First-principles data

## HfFe5 [F-43m], +1.2% uniaxial deformation along [110]
DFT (LDA) results
magnetization M: 1.7 μ_B/atom

## Li2TiF6 [P-31m]
SCAN+rVV10 results
remark: doubtful: it includes the strain energy of another functional's geometry
ΔHf: -3.6 eV/atom

## AuPd [Pmma], in the AuAg lattice
DFT (PBEsol) results
DOS within ~0.4 eV of EF: 0.945 states/eV per atom
isotropically averaged Drude plasma energy: 5.399 eV
bulk resistivity × MFP, directional mean: 10.49 10⁻¹⁶ Ω m²

## MgGa2SeS2Te [P1]
rMS-RPBEl results
remark: doubtful
mh* (harmonic average over directions): 0.499 m₀

## ordered In0.2Al0.8Sb0.8P0.2 [Cm]
r2SCAN-L results
calculated bandgap: 0.9 eV

## NaCuS [P4/nmm]
hybrid DFT (HSE06) results
calculated lowest direct band-gap energy E_dir: 1.611 eV

## Li3TaO4 [I-42m]
hybrid DFT (HSE06) results
ΔHf: -2.5 eV/atom

## Cs2SnH6 [Fm-3m]
PET-OMat-S (machine-learned potential) results
ΔHf: -0.1 eV/atom

## Cd3Se2Te [Imm2]
hybrid DFT (HSE06) results
calculated bandgap: 1.3 eV

## ScTaN2O [Pmc21], on the lattice of YTaN2O
DFT (r2SCAN) results
average nearest-neighbour interatomic distance: 2.017 Å
avg. NN distance at the Sc site (6 neighbors): 2.374 Å

## As3PS6 [Pm]
r2SCAN+D3(BJ) results
ΔHf: -0.1 eV/atom

## HgPbF6 [R-3]
DFT (r2SCAN) results
remark: without LO-TO splitting
ω_max(Γ): 518 1/cm